formula; symmetry; system; theory; remark; result
tetragonal WSi2; I4/mmm, No. 139; (001) surface, thickness t = 7.8 Å; WC; doubtful: it includes the strain energy of another functional's geometry; surface energy 2.68 J/m2
ZnO; -; (110)-cut slab, thickness ≈ 10 Å, Cu substituted for the outermost Zn; PBE; -; work function 5.76 eV
Ti3NbN4; P4/mmm, No. 123; -; MACE-MPA-0 (machine-learned potential); -; "shear modulus (Hill average) 142.4 GPa; Young's modulus (Hill average) 361.8 GPa; elastic constant C11 447.4 GPa; elastic constant C12 240.7 GPa; elastic constant C13 108.7 GPa; elastic constant C33 553.8 GPa"
TiMoNi4; F-43m, No. 216; -; PBEsol; -; "density of states within about 0.4 eV of the Fermi level 1.432 states/eV per atom; spin polarisation near the Fermi level -1.97 %; largest spin moment on one atom 0.554 μB"